Cr₂InB₂ in Cmmm by v2-sregTM => N(E) within ~0.2 eV of E_F 0.736 states/eV per atom
Au₂HgSiS₃Te in Cm by SCAN+rVV10 => theoretical minimum direct energy gap 0.218 eV
CaZn2AlSi in I-4m2 by HSE06 => N(E) within ~0.2 eV of E_F 0.150 states/eV per atom
CoPtSi2 in Pmn21 by vdW-DF-cx => N(E) within ~0.2 eV of E_F 0.221 states/eV per atom